DFT results

Sc2InYN4 (R-3m, rhombohedral)
functional: PET-OMat-S+D3(BJ) (machine-learned potential)
minimum optical phonon frequency ω_min at the Γ point (imaginary modes negative): 98.15 1/cm

SrO2 (Cmcm), +1% biaxial strain in the (001) plane
functional: PBEsol
energy relative to the unstrained structure: 1.382 meV per atom
mean biaxial stress (tension positive): 1.260 GPa

MgNi2Ga (P63/mmc, hexagonal)
functional: r2SCAN+rVV10
E_f: -0.26 eV/atom

Ge2SiC (P-4m2, tetragonal), under uniaxial strain of +1.5% in the [110] direction
functional: r2SCAN
average volume per atom: 16.5 Å³/atom

Ti3InAl2 (P4/mmm, tetragonal)
functional: PBEsol
minimum optical phonon frequency ω_min at the Γ point (imaginary modes negative): 97.23 1/cm
ρph(300 K) in the ab plane: 13.69 μΩ-cm
ρph(300 K) along c: 51.97 μΩ-cm
electron-phonon coupling constant λ: 0.282
electron mean free path λ (300 K): 6.305 nm

CoNiAgIr (Pmm2, orthorhombic), fixed CoNiAgCu cell
functional: optB88-vdW
net spin moment: 0.61 μ_B/atom

ordered Cs0.5Rb0.5Cl (P4/mmm, tetragonal)
functional: PBEsol
me*: 0.35 m_e

Hf8Rh2AgAu (I4/mmm, tetragonal), -2% (110) biaxial strain
functional: PET-MAD-S 1.6 (machine-learned potential)
remark: without LO-TO splitting
highest phonon wavenumber at q = 0 (without LO–TO splitting): 171 1/cm

Cu2TeI6 (R-3, rhombohedral)
functional: HSE06+D3
minimum optical phonon frequency ω_min at the Γ point (imaginary modes negative): 32.62 1/cm

MgBeZn2S4 (R3m, rhombohedral)
functional: PBEsol
bulk modulus K: 75 GPa

InAl2NP2 (P3m1, trigonal), external pressure of 8 GPa
functional: r2SCAN
remark: without LO-TO splitting
highest phonon wavenumber at q = 0 (without LO–TO splitting): 744 1/cm

NbZr2Zn3 (P4/mmm, tetragonal)
functional: HSE06
near-Fermi-level density of states (DOS, window half-width ≈ 0.4 eV): 0.435 states/eV per atom
maximum zone-centre vibrational frequency of the computational cell: 238.6 1/cm